GGA-PBE gives MgNb2O6 (magnesium niobate) [P4_2/mnm] a total-energy difference E − E(ordered P-421m) of 0.199 meV per atom.